Calculated properties

amorphous HfO₂ surface with an OH density of 6.7 nm⁻², reaction C2H5* + H2O → C2H6O + H* at a full inhibitor layer of iodoethane (bound by EtI → C2H5* + I*; 1.7 per nm²), surface cell area 1.19 nm² | optB88-vdW//r2SCAN+rVV10 (remark: r2SCAN+rVV10 missed its lab check on layers' densities and losses; one patch of a glass that a learned potential made; other bonds change too) | net reaction energy with reactants and products at infinite separation 0.27 eV | desorption energy E_des of the gas-phase product 1.02 eV
amorphous SiO2 with 4.1 OH per nm², reaction O-H* + MoCl5 → O-MoCl4* + HCl at a full inhibitor layer of octylphosphonic acid (bound by OctPO3H2 + OH* → PC8H18O3* + H2O; 4.1 per nm²), less one molecule per cell,, 1.45 nm² cell | rev-vdW-DF2//r2SCAN+rVV10 (remark: not checked against measurements; one patch of a glass that a learned potential made; the reference layer relaxed to a lower form; the slab has a lower form) | reaction energy with the products still adsorbed, referenced to the separated reactants -0.58 eV